{"formula": "Ag2CuAsS4", "sg": "I-4", "xc": "r²SCAN", "volume [Å³ per atom]": 21}
{"formula": "BaPdSn2Bi", "sg": "I4mm, #107", "xc": "r²SCAN", "volume [Å³ per atom]": 29}
{"formula": "Mn2Cr2Te5", "sg": "R-3m", "xc": "r2SCAN+rVV10", "volume [Å³ per atom]": 25}
{"formula": "Sr2BN2(N3)", "sg": "C2/m, #12", "xc": "HSE06", "volume [Å³ per atom]": 18}
{"formula": "Li2SrOBr2", "sg": "Cmc21", "xc": "r²SCAN", "volume [Å³ per atom]": 23}
{"formula": "KCu6Se5", "sg": "P-4m2, #115", "xc": "r²SCAN", "volume [Å³ per atom]": 20}
{"formula": "YAsBr6", "sg": "R3, #146", "xc": "HSE06+D3", "volume [Å³ per atom]": 31}
{"formula": "Ba2Bi2O5", "sg": "P21/c", "xc": "r²SCAN", "volume [Å³ per atom]": 19}
{"formula": "Si2B3O4N3", "sg": "P1, #1", "xc": "r²SCAN", "volume [Å³ per atom]": 11}
{"formula": "CsPd5SnS2", "sg": "P4/mmm, #123", "xc": "r2SCAN+rVV10", "volume [Å³ per atom]": 19}
{"formula": "Sr3SnS4", "sg": "R3m, #160", "xc": "r²SCAN", "volume [Å³ per atom]": 27}
{"formula": "BaCdBi2", "sg": "I4/mmm, #139", "xc": "r2SCAN+rVV10", "volume [Å³ per atom]": 33}